Simulation summary

Calculations on tetragonal Si$_{3}$Ge$_{2}$Sn(100) (space group I-4m2, #119) (6.0 Å film with H-terminated surfaces) with WC (remark: doubtful: it includes the strain energy of another functional's geometry) yield a surface energy γ relative to the bulk crystal and gas-phase H$_{2}$ of 0.168 J m⁻².

Calculations on cubic SiSn(001) (space group I2$_{1}$3, #199) (3.6 Å film with H-terminated surfaces) with DFT (r2SCAN) yield a surface energy γ relative to the bulk crystal and gas-phase H$_{2}$ of 0.055 J m⁻².

With DFT (PBEsol), we obtain for orthorhombic SnSiGe$_{2}$(010) (space group Pmc2$_{1}$, #26) (14.2 Å film with H-terminated surfaces) a surface energy γ relative to the bulk crystal and gas-phase H$_{2}$ of 0.393 J m⁻².

Calculations on orthorhombic SiGe(010) (space group Pnnm, #58) (11.8 Å film with H-terminated surfaces) with DFT (r2SCAN) yield a surface energy γ relative to the bulk crystal and gas-phase H$_{2}$ of 0.228 J m⁻².

Calculations on orthorhombic Si$_{2}$GeSn(010) (space group Fmm2, #42) (9.7 Å film with H-terminated surfaces) with DFT (PBEsol) yield a surface energy γ relative to the bulk crystal and gas-phase H$_{2}$ of 0.287 J m⁻².

With PET-MAD-S 1.6 (machine-learned potential), we obtain for the (001) surface of SnGe2 (space group C2/m) (8.2 Å film, hydrogen-capped) a surface energy γ relative to the bulk crystal and gas-phase H$_{2}$ of 0.448 J m⁻².

With LAK, we obtain for monoclinic Sn$_{2}$GeSi(010) (space group P2$_{1}$/m, #11) (8.6 Å film with H-terminated surfaces) (remark: doubtful: it includes the strain energy of another functional's geometry) a surface energy γ relative to the bulk crystal and gas-phase H$_{2}$ of 0.282 J m⁻².

With DFT (PBEsol), we obtain for the (311) facet of elemental silicon (Si) (13.1 Å film with H-terminated surfaces) a surface energy γ relative to the bulk crystal and gas-phase H$_{2}$ of 0.390 J m⁻².